Calculations on AsGaIn≡As• near Al₂O₃ on As-terminated In₀.₅Ga₀.₅As(001) (1.4 Å into the In0.5Ga0.5As from interface 2, the lower As-terminated (001) face of In0.5Ga0.5As against Al2O3, total charge 0, reaction: among the atoms of As-H + HF, a step that breaks As-H, As-H and Al-F and forms As-F and H-H) with hybrid DFT (HSE06) (remark: one path at one site in one model; an end point may not be fully relaxed; not checked against measurements) yield an initial-state energy relative to the isolated neutral passivated site and gas-phase HF of -1.45 eV. Calculations on Si dangling bond back-bonded to two Si and one O near the Al₂O₃/Si(001) interface (0.6 Å into the Si from interface 2, the lower (001) face of Si against Al2O3, total charge 0, reaction: Si-H + HF → Si-F + H2) with RPBE (remark: one path at one site in one model; not checked against measurements) yield an initial-state energy relative to the isolated neutral passivated site and gas-phase HF of 0.63 eV, an E_FS relative to isolated neutral passivated site + HF(g) of -0.47 eV and a reaction energy for infinitely separated reactants and products of -1.08 eV.